crystal; space group; theory; optical absorption per unit volume of a small spherical particle in water between 400 and 700 nm [μm²/μm³]; optical absorption per unit volume of a small spherical particle in water between 700 and 1350 nm [μm²/μm³]
orthorhombic Y2ScNiCu2Al3; Amm2, no. 38; DFT-r2SCAN; 17; 6.5
tetragonal intermetallic LaRuGa; P4/nmm, no. 129; DFT-r2SCAN; 13; 4.6
hexagonal Nb4C2SbAs; P-6m2, no. 187; DFT-r2SCAN; 14; 4.1
orthorhombic intermetallic CaPd6Zn5; Cmmm, no. 65; DFT-r2SCAN; 24; 4.6
orthorhombic Sr2SnGe (strontium tin germanide); Amm2, no. 38; DFT-r2SCAN; 9.9; 5.4
CaRhPtGe2; I-4m2; DFT-r2SCAN; 20; 6.0
hexagonal Sc6IrSe2 (scandium iridium selenide); P-62m, no. 189; DFT-r2SCAN; 21; 5.0
orthorhombic intermetallic Sr2Zn5Al; Cmcm, no. 63; DFT-r2SCAN; 23; 4.3
ScZrFeNi; F-43m; DFT-r2SCAN; 15; 6.2
tetragonal Ti2NiPtCu2Al2; P-4m2, no. 115; DFT-r2SCAN; 13; 4.9
TmCoC2; Amm2; DFT-r2SCAN; 12; 8.8
YPd4Ga6; P-6m2; DFT-r2SCAN; 20; 3.4